DFT results

1. amorphous In-Ga-Zn-O (In:Ga:Zn = 1:3:6), In atom (bonded to 4 O at 2.02 to 2.13 Å), pristine, quenched model 1: r2SCAN meta-GGA (remark: such values missed their lab check, which had only other elements; a learned potential made the glass) ¹¹⁵In nuclear quadrupole coupling constant (C_Q) -227 MHz, asymmetry η_Q of the quadrupole coupling tensor 0.73
2. the gas-phase dissociative ionization e⁻ + GaMe(OEt) → Ga(OEt) + CH3⁺ + 2 e⁻: ωB97M-V//ωB97X-D3(BJ) (remark: not checked against measurements) thermodynamic threshold (T = 0 K) 10.59 eV
3. dissociative attachment process e + PdBr2 → Br + PdBr⁻ in the gas phase: ωB97M-V//ωB97X-D3(BJ) (remark: not checked against measurements) thermodynamic threshold (T = 0 K) -0.50 eV
4. gas-phase dissociative ionization e⁻ + AlMe(iBu) → AlMe + iBu⁺ (rearranged) + 2 e⁻: B2GP-PLYP-D3(BJ)//ωB97X-D3(BJ) (remark: not checked against measurements) thermodynamic threshold (T = 0 K) 8.17 eV
5. gaseous Ru(allyl)2(cod), name: bis(allyl)(1,5-cyclooctadiene)ruthenium: B2GP-PLYP-D3(BJ)//ωB97X-D3(BJ) (remark: not checked against measurements) ionization energy (adiabatic) 7.10 eV
6. zinc-blende SiGe (space group F-43m), F–vacancy defect pair (F_i–V_Ge), alloy with ordered site occupancy, spin-only moment 2 μ_B at charge state -1, 1 μ_B at charge state -2: HISS (remark: the spin is unsure; such values missed their lab check) vertical photoionization energy for electron emission from charge state -2 0.23 eV, vertical photoluminescence energy for hole capture at charge -2 1.12 eV
7. LuCl⁺ formation from gaseous LuOCl⁺ by neutral loss of O: ωB97M-V//ωB97X-D3(BJ) (remark: not checked against measurements) dissociation energy at 0 K 3.98 eV
8. Ni2Zn3Ge (space group Fd-3m), r2SCAN structure: LAK + Boltzmann transport with a constant mean free path (remark: the same calculation in r2SCAN missed its lab check) apparent carrier concentration from the magnitude of the mean Hall coefficient at 295 K 2.69 ×10²² cm⁻³, Hall mobility at 295 K normalized to a 1 nm mean free path 1.72 cm2/V·s